First-principles data

Crystal  Space group  Case  Functional  Result
InCuAu  -  (001) surface slab, thickness: approx. 14 Å, indexing: ordered cell, substitution: Pd for outermost In  DFT-PBEsol  computed band gap E_g 0.00 eV
Pd2Sc3Ge4  C2/m  -  DFT-r2SCAN  lattice parameter along the a axis 10.54 Å; cell length b 4.080 Å; c-axis lattice parameter 7.943 Å